According to DFT-r2SCAN, La2SnTe (R-3m, rhombohedral) (remark: without LO-TO splitting) has a highest zone-center phonon frequency of 134 cm⁻¹.
According to DFT-r2SCAN, Pb2Ge3C (Cm, monoclinic) (under 6 GPa) has a density of states within about 0.2 eV of the Fermi level of 0.094 states/eV per atom.
According to HSE06+D3(BJ), TaWS2Se2 (P3m1, trigonal) (biaxially strained by +3% in the (0001) plane) has a density of states within about 0.2 eV of the Fermi level of 0.359 states/eV per atom, an energy relative to the unstrained cell of 27.63 meV/atom and a mean in-plane stress, positive in tension of 7.683 GPa.
At the r²SCAN+rVV10 level, SrCoS2O8 (C2/m, monoclinic) shows a largest spin moment on one atom of 2.652 μB.
According to DFT-HSE06, Cu2HgPbS4 (I-42m) (-1% biaxial strain in the (001) plane) has a volume of 22.1 Å³ per atom.
At the DFT-PBEsol level, ZrIn2Zn (I4/mmm, tetragonal) shows a formation energy of -0.21 eV per atom.
According to PET-OMAD-S (machine-learned potential), Ca2SeH2 (I4/mmm, tetragonal) (remark: without LO-TO splitting) has a highest zone-center phonon frequency of 1009 cm⁻¹.
At the r²SCAN50 level, Ga2S2Te (I41md, tetragonal) (biaxially strained by -0.75% in the (110) plane) shows a calculated smallest direct gap of 5.547 eV.
According to MACE-MPA-0 (machine-learned potential), CuAlSn2O6 (R3, rhombohedral) has a volume of 11.3 Å³ per atom.
At the DFT-r2SCAN level, MnNb2O6 (C2/m, monoclinic) shows a largest spin moment on one atom of 4.312 μB.
According to HSEsol, TiZn2Si (P4/mmm, tetragonal) has a volume of 13.8 Å³ per atom.
According to DFT-HSE06, MnAu2Ga (Fm-3m, cubic) has a bulk modulus of 108 GPa.
According to DFT-HSE06, Pb4CdTe5 (I4/m, tetragonal) has a lattice constant a of 10.15 Å, a lattice constant c of 6.471 Å, a density of 7.873 g/cm³ and a mean distance to the nearest neighbour of 3.121 Å.
At the DFT-r2SCAN level, B1 YN (+2.4% [001]/[110] shear strain) (remark: without LO-TO splitting) shows a highest zone-center phonon frequency of 203 cm⁻¹.
At the HSEsol level, ErGeS (P4/nmm) shows a calculated band gap of 0.00 eV.
According to DFT (LDA), Ag2CdSiSe2Te2 (C2, monoclinic) (remark: doubtful: the gap is so narrow that the bands may be inverted) has a mean electron effective mass of 0.05 electron masses.